Calculated properties

Ba5LaO6 (C2/m), v_Ba^0 (site 2 of 3), 36-site supercell by BEEF-vdW -> density of states within about 0.4 eV of the Fermi level 0.130 states/eV per atom